r2SCAN + a Boltzmann size-effect model run on delta-SnAu (P6_3/mmc), (10-11) top surface, current in that plane and perpendicular to [-12-10], single crystal with fully diffuse surfaces (remark: not checked against measurements; its bulk resistivity comes from a calculation that missed its lab check) finished: electrical resistivity at T = 295 K for a square cross-section interconnect line with 5 nm width = 37.5 μΩ·cm, electrical resistivity at T = 295 K for a square cross-section interconnect line with 10 nm width = 24.8 μΩ·cm, electrical resistivity at T = 295 K for a square cross-section interconnect line with 20 nm width = 18.5 μΩ·cm
HSE06 run on orthorhombic Pd3NaSi2 (Imm2), r2SCAN structure, axes c < a < b finished: a-axis ρ₀λ figure of merit in the constant-mean-free-path approximation = 34.4 ×10⁻¹⁶ Ω m², (ρ₀λ)_b, constant mean free path = 27.6 ×10⁻¹⁶ Ω m², ρ₀λ product along c (constant mean free path approximation) = 33.1 ×10⁻¹⁶ Ω m², ρλ product (constant mean free path, from the direction-averaged conductivity) = 31.4 ×10⁻¹⁶ Ω m²
r2SCAN+rVV10 run on a-Si3N4 slab terminated by NH2 (4.3 nm⁻²) and NH (4.3 nm⁻²), reaction Co(CO)3(NO) → Co(CO)2(NO)* + CO, 1.16 nm² cell (remark: this method missed its lab check on barriers; its edge-sharing tetrahedra may be unusually reactive; one patch of a glass that a learned potential made; the slab has a lower form) finished: E_TS − E(separated reactants) = 0.57 eV
PBEsol run on wurtzite AlN with 8.33% Mg and 8.33% Hf on the cation sublattice, (0001) film at +3% biaxial strain, one quasi-random Al40Mg4Hf4N48 cell, single domain (remark: not checked against measurements) finished: elastic stiffness C11 = 294 GPa, elastic stiffness C12 = 107 GPa, elastic stiffness C13 = 114 GPa, elastic stiffness C33 = 188 GPa, elastic stiffness C44 = 115 GPa
r2SCAN+rVV10 run on bare platinum(111), aniline adsorbed, 1.07 nm² cell (remark: its electronic state is in doubt) finished: adsorption energy for molecular (undissociated) adsorption, negative if favorable = -2.67 eV
ωB97M-V//r2SCAN+rVV10 run on CaF2 (111) surface, reaction Ca* + 2 F* + 2 NH3(g) → Ca vacancy + CaF2(NH3)2(g) at a top Ca atom (originally bonded to 7 F), 1.52 nm² cell (remark: not checked against measurements) finished: ΔE_overall per atom removed = 4.81 eV
r2SCAN with HSE06 band edges run on rutile SnO2, interstitial K atom (remark: a lower state may be missing) finished: highest stable charge state = 1 e, lower end of the stable charge-state range = 0.00 e
PBEsol at r2SCAN's lattice run on wurtzite ZnO (P6_3mc), P substitutional on Zn, charge +3, C3v symmetry, local vibrational mode: the 3rd highest of 3 found about its light atoms, mostly of atoms other than the defect's P (remark: its lab check passed, but had no case like this; further local modes may be missing) finished: harm. freq. = 830 cm^-1
B2GP-PLYP-D3(BJ)//ωB97X-D3(BJ) run on the gas-phase ion-pair formation e⁻ + Ta(SH)2 → Ta(SH)⁺ + SH⁻ + e⁻ (remark: not checked against measurements; a ground state's spin is unsure; spin-contaminated) finished: thermodynamic energy threshold E_thr at 0 K = 8.97 eV
r2SCAN + one-dimensional multiphonon theory with HSE06 coupling run on diamond cubic Si (Fd-3m), N on Si's site, net spin 1 μB at charge 0 and 0 μB at charge -1 (remark: such values missed their lab check badly, and real capture can be far faster) finished: direct non-radiative multiphonon capture cross-section for electrons at 300 K, defect initially in charge state 0 = 2.2e-14 cm²
r2SCAN run on F on O's site in amorphous In-Ga-Zn oxide (In:Ga:Zn = 1:3:2), at an O site originally bonded to Ga at 1.84 Å, Zn at 1.98 Å, Ga at 2.01 Å, Zn at 2.16 Å (remark: a learned potential made the glass; not checked against measurements; one site in one model) finished: O vacancy filling energy relative to ½F2 (q = 0 empty, q = +1 filled, E_F at the CBM, negative if exothermic) = -4.23 eV, O vacancy filling energy relative to ½F2 (q = +2 empty, q = +1 filled, E_F at the CBM, negative if exothermic) = -3.96 eV
r2SCAN+rVV10//rev-vdW-DF2 run on the reaction Al(CH3)2* → Al(CH3)* + CH3* on Al/Ni-terminated NiAl(110) (remark: this method puts whole depositions too far uphill) finished: reaction energy E_rxn, non-interacting separate adsorbates = 0.08 eV
ωB97X-D3(BJ) run on gaseous ZrCpBr2⁺, singlet, cation of: dibromo(cyclopentadienyl)zirconium finished: shortest center-to-ligand Zr-C distance = 2.421 angstrom, max. central atom-ligand distance d(Zr-C) = 2.452 angstrom, center-to-ligand Zr-Br separation = 2.435 angstrom, Br–Zr–Br angle = 116 °, Br–Zr–Cp(centroid) = 119 °
transition-state theory on optB88-vdW//r2SCAN+rVV10 run on bare ruthenium(0001), tricarbonyl(1,3-cyclohexadiene)ruthenium adsorbed on a full inhibitor layer of (dimethylamino)trimethylsilane (bound by SiMe3(NMe2) → SiC5H14N* + ½ H2; 1.9 per nm²), 1.57 nm² cell (remark: not checked against measurements; it binds more strongly between the inhibitors; with estimated vibrations) finished: 150 °C rate constant for desorption as the intact molecule, as log10(k/s⁻¹) = 12.2
a collision-limit estimate on r2SCAN-D4//PBE0-D3(BJ) run on gas-phase reaction AsMe2Cl → AsMe2 + Cl (remark: not checked against measurements) finished: log10 of the upper-bound first-order rate constant (s⁻¹) in the high-pressure limit at 200 °C = -20.3, log10 of the upper-bound first-order rate constant (s⁻¹) in the high-pressure limit at 300 °C = -13.9, log10 of the upper-bound first-order rate constant (s⁻¹) in the high-pressure limit at 400 °C = -9.4
CCSD(T)//ωB97X-D3(BJ) run on the gas-phase dissociative ionization e⁻ + MnOF2 → MnF2⁺ + O + 2 e⁻ (remark: not checked against measurements; some of this molecule's thresholds have a large triples correction; spin-contaminated) finished: thermodynamic energy threshold E_thr at 0 K = 13.97 eV